{"formula": "Hf on Ga's site near the interface of amorphous HfO2 on amorphous InGa3Zn2O8", "case": "1.3 Å into the amorphous InGa3Zn2O8 from interface 1, at a site bonded to 5 O", "xc": "r²SCAN", "remark": "one site in one model; shallow levels aren't counted; includes a wider rearrangement of the stack", "stable charge state across the a-InGa3Zn2O8 band gap [e]": 1}
{"formula": "a regular Ga atom (as a self-trapping site) near the interface of amorphous Al2O3 on amorphous InGa3Zn2O8", "case": "4.1 Å into the amorphous InGa3Zn2O8 from interface 1, at a site bonded to 4 O", "xc": "HISS", "remark": "one site in one model; shallow levels aren't counted", "stable charge state across the a-InGa3Zn2O8 band gap [e]": 0.00}